Crystal, Space group, Case, Theory, Remark, Result
Hf2WCrN2, P4mm, -, PET-OMat-S (machine-learned potential), -, C44 114.4 GPa; Poisson's ratio (Voigt–Reuss–Hill average) 0.273; longitudinal wave velocity of the polycrystalline aggregate 5.675 km/s; polycrystalline shear wave velocity 3.170 km/s; ΘD (elastic) 451.2 K
ZnV₂Se₄, "Fd-3m, no. 227", -, DFT (PBE), -, magnetic moment per atom 0.57 Bohr magnetons per atom
RuFeTe₄, "P2/m, no. 10", -, MACE-MPA-0 (machine-learned potential), -, shear modulus (VRH average) 64.94 GPa; Hill-averaged Young's modulus 157.7 GPa; Poisson's ratio (Voigt–Reuss–Hill average) 0.214; longitudinal wave velocity of the polycrystalline aggregate 4.659 km/s; polycrystalline shear wave velocity 2.811 km/s; ΘD (elastic) 327.9 K
NbSi₆C₅Ge₂, "R3m, no. 160", -, r2SCAN+rVV10, -, calculated E_gap 0.00 eV
MoSi2C3, P3m1, -, rVV10, -, average DOS within approximately ±0.4 eV of the Fermi level 0.357 states/eV per atom
HCl, "I4mm, no. 107", at 4 GPa, GW (G₀W₀@LDA), -, calculated E_gap 7.46 eV
Sn₂CSi₅, "Cmm2, no. 35", uniaxial strain ∥ [100]: -1%, DFT (PBEsol), -, uniaxial stress (tension positive) -0.982 GPa
SnSbCl, "P3m1, no. 156", at 6 GPa, PBE+D3(BJ), -, calculated E_gap 0.00 eV
Sn₂Ge₂Se₃Te, "Pm, no. 6", +1.6% axial strain along [010] at fixed cross-section, HSE06@PBE, -, calculated lowest direct bandgap 0.934 eV
VWSe₂S₂, "P3m1, no. 156", -, r2SCAN meta-GGA, -, average DOS within approximately ±0.2 eV of the Fermi level 0.576 states/eV per atom
Zr₅Te₂Se₂, "C2/m, no. 12", -, DFT (PBE), -, average DOS within approximately ±0.2 eV of the Fermi level 0.627 states/eV per atom
WV₃Si₂Ge₂, "Pm, no. 6", -, rSCAN, -, average DOS within approximately ±0.2 eV of the Fermi level 0.598 states/eV per atom
VCl₂, "C2/m, no. 12", -1% biaxial strain parallel to (001), DFT-LDA, doubtful, mh* (harmonic average over directions) 2.333 m_0
Ba6AgIn, P-6m2, at 1 GPa, DFT (PBEsol), doubtful, c lattice constant 5.855 angstrom; average nearest-neighbour interatomic distance 3.616 angstrom; min. In–1NN distance 3.609 angstrom
hexagonal close-packed Rh, -, at 6 GPa, PET-OMat-S (machine-learned potential), without LO-TO splitting, maximum zone-center phonon frequency (no LO-TO splitting) 249 1/cm
HfTaSe₂Te₂, -, "nanosheet, +4% uniaxial strain along the shortest lattice vector, other dimensions fixed", DFT (PBEsol), doubtful, work function Φ 4.47 eV
Ge₃Si₇, "Imm2, no. 44", -1.6% biaxial strain parallel to (001), Tersoff (force field), -, energy difference ΔE with respect to the unstrained lattice 4.969 meV/atom; average in-plane stress (σxx + σyy)/2 (tensile > 0) -2.418 GPa
cubic LaFeO3, Pm-3m, at 6 GPa, WC, -, average DOS within approximately ±0.2 eV of the Fermi level 0.489 states/eV per atom; spin polarization near the Fermi level -64.32 %
Si₃Sn, "Cm, no. 8", -, DFT (PBEsol), -, formation energy from the elements 0.33 eV atom⁻¹
GaAlAsSb, "R3m, no. 160", -1% biaxial strain parallel to (0001), r2SCAN meta-GGA, -, calculated lowest direct bandgap 0.778 eV
SrHfBi₂Sb₂, "Aem2, no. 39", -, PET-MAD-S 1.6 (machine-learned potential), -, formation energy from the elements -0.38 eV atom⁻¹
Sc₂O₂Te, "I4/mmm, no. 139", -, r2SCAN meta-GGA, -, ρ_calc 5.076 g cm⁻³; average nearest-neighbour interatomic distance 2.339 angstrom; a-axis length 3.720 angstrom; c lattice constant 11.79 angstrom; Sc-site bond length averaged over the 4 nearest neighbours 2.102 angstrom
BaSr₂TiCrO₈, "R3m, no. 160", -, revPBE, doubtful: it includes the strain energy of another functional's geometry, formation energy from the elements -2.53 eV atom⁻¹
AlP₅N₆, "P-6m2, no. 187", -, PBE+D3(BJ), -, average DOS within approximately ±0.4 eV of the Fermi level 0.283 states/eV per atom